compound & space group & system & functional & remark & electronic density of states near the Fermi level (within about 0.4 eV) [states/eV per atom] \\
\hline
Ti$_{2}$SeS & Imm2 & - & DFT-r2SCAN & - & 0.295 \\
TaSi3C4 & P3m1 & neutral Ta vacancy, 32-atom cell & AM05 & doubtful & 0.171 \\
NiPdSi$_{2}$ & Pmm2 & C on the Si site (next to 2 Ni, 4 Pd and 4 Si), 12.5% C-doped & optB88-vdW & - & 0.319 \\
GeSiCSn & P3m1 & As substituting for Sn, 1 in 9 & DFT-PBEsol & - & 0.142 \\
NiCoGeSi$_{3}$ & R3m & - & DFT-r2SCAN & - & 0.219 \\
Si$_{3}$CGe$_{2}$ & P3m1 & - & DFT-PBEsol & - & 0.144 \\
NiPd$_{2}$RuGe$_{2}$ & P$\bar{4}$m2 & neutral Ru-on-Ni antisite, supercell of 24 atoms & DFT-r2SCAN & - & 0.746 \\
NbMoN2 & P-3m1 & W substituting for Mo, 1 in 8 & DFT-PBEsol & - & 0.441 \\
Y$_{2}$Mg & R32 & Sc on the Y site (next to 4 Mg and 8 Y), 1-in-16 replacement & rev-vdW-DF2 & - & 1.260 \\
Pb$_{3}$La$_{5}$ & P6$_{3}$/mcm & - & DFT-PBE & - & 1.097 \\
WNbSe$_{4}$ & C2/m & - & DFT-PBE & doubtful & 0.457 \\
Ni$_{2}$Sc & Fd$\bar{3}$m & - & DFT-r2SCAN & - & 0.760 \\